First-principles data

Within PBE+rVV10L, Pb [Fd$\bar{3}$m] (1.5 GPa) is found to have a compression modulus of 35 GPa. Measurements on Pb (Fm-3m) at ambient pressure find a bulk modulus of 45.8 GPa (293 K, typical value).